When the (1 0 0) surface plane of Sc3In2AlN6 (space group C2/m) (t_film = 4.8 Å) is calculated with revPBE, the electron work function is 3.21 eV.

We ran GGA-PBE on a (001) film of NiSi (about 8 Å thick) and found that its electron work function is 4.48 eV.

We ran GGA-PBEsol on a (110)-oriented film of Al2Cu (around 8 angstroms thick, outermost aluminum swapped out for ruthenium) and found that its electron work function is 4.93 eV.

When the (1 0 0) surface plane of ZrMoTe8 (space group P422) (t_film = 19.7 Å) is calculated with GGA-PBE, the electron work function is 4.85 eV.

When the (1 1 0) surface plane of B1 zinc oxide (t_film = 7.7 Å) is calculated with GGA-PBE, the electron work function is 5.00 eV. In experiments on ZnO (phase not stated), the work function is 4.4 eV (powder, before Cs deposition).

We ran PBE+D3(BJ) on a neutral Sb-on-Te antisite (site 1 of 4) in a sheet of BiSb3Se2Te4 (20-atom cell) (remark: doubtful) and found that its electron work function is 5.06 eV.

When the (1 1 0) surface plane of Li2PdIn (space group F-43m) (t_film = 8.9 Å) is calculated with GGA-PBEsol, the electron work function is 4.00 eV.

When the (0 1 0) surface plane of ordered Co2Hf0.5Zr0.5Si2 (space group C2/m) (t_film = 5.5 Å) is calculated with GGA-PBEsol, the electron work function is 4.61 eV.

When a (100) film of Cu3In2AlO6 (about 14 Å thick (on the ordered crystal's own axes), with Se for the outermost O) is calculated with r²SCAN, the electron work function is 4.76 eV.

We ran PBE+D3(BJ) on a two-dimensional crystal of TaSnS2Se2 (space group Pm) (2 monolayers) and found that its electron work function is 5.42 eV.

We ran LDA on the (1 1 0) surface plane of B2 ruthenium monosilicide (t_film = 8.2 Å) and found that its electron work function is 5.20 eV.

We ran r²SCAN on a two-dimensional crystal of Ta3CrSe8 and found that its electron work function is 4.80 eV.